PBE0-D3(BJ)//ωB97X-D3(BJ) run on gas-phase dissociative ionization e⁻ + HfCpBr3 → HfBr3 + Cp⁺ + 2 e⁻ (remark: not checked against measurements) finished: 0 K thermochemical limit for the reaction = 12.74 eV